Calculated properties

## Ba3FeBi2O9 (space group P-3m1), at 6 GPa
DFT-r2SCAN results
cell parameter a: 5.863 Å
unit-cell edge length c: 7.206 Å
theoretical density: 7.972 g/cm³
average nearest-neighbour interatomic distance: 2.218 Å
shortest Fe–neighbor distance in the first coordination shell: 1.983 Å
longest Fe bond length in the first coordination shell: 1.983 Å